Within GFN1-xTB (tight binding), a Sb substitutional in Si (on 1 of 32 sublattice sites) is found to have a theoretical widest DOS gap near the Fermi level E_F of 0.334 eV and a theoretical energy separation between the highest filled and lowest empty states of 0.000 eV. As measured, undoped Si (diamond, Fd-3m) has a band gap of 1.11 eV (298 K).

A neutral Ti vacancy in TiNbB2 (Amm2, #38) (28-atom supercell) was studied in r2SCAN, where its average outward movement of the atoms coordinating the defect site equals 0.039 Å and its greatest distance moved by any host atom equals 0.092 Å.

Within PBE+D3, Sn substituting for In in CuPt-ordered InGaSb2 (R3m, #160) (x_Sn = 25%) is found to have an average DOS within approximately ±0.4 eV of the Fermi level of 0.175 states/eV per atom.

A two-dimensional structure of InGaSe2 (P63mc, #186) (2L) was studied in PET-MAD-S 1.6+D3(BJ) (machine-learned potential), where its cleavage energy equals 0.3 J m⁻².

A two-dimensional structure of WMoS2Te2 (Cm, #8) (2L) was studied in LDA, where its electron affinity χ equals 4.1 eV.

The (001) surface of GaCl2 (Pnna) (4.7 Å film) was studied in PBEsol, where its surface energy γ equals 0.0 J m⁻².

Within PBE, a neutral Rh vacancy in RhPb2 (I4/mcm, #140) (24-atom supercell) is found to have an average outward movement of the atoms coordinating the defect site of 0.012 Å and a greatest distance moved by any host atom of 0.050 Å.

Within SevenNet-0 (machine-learned potential), a neutral Cu vacancy in RhCuAl4 (I422, #97) (24-atom cell, μ_i = μ_i(pure element)) is found to have a defect formation enthalpy ΔH_f of 0.4 eV.

In2AlAs3 (I-4m2, #119) was studied in PET-MAD-S 1.6 (machine-learned potential), where its volume per atom equals 26 Å³ per atom.

Within LDA, a neutral Al vacancy in AgAl (P-6m2, #187) (36-atom simulation cell, Al-rich chemical potentials) is found to have a defect formation enthalpy ΔH_f of 0.2 eV.

Within r2SCAN+D3(BJ), BiSb3Se4Te2 (Pm, #6) is found to have a volume per atom of 29 Å³ per atom.

a (100)-oriented Li3AgCl3Br surface (I4mm, #107) (10.3 Å slab) was studied in HSE03, where its electron affinity χ equals 2.8 eV.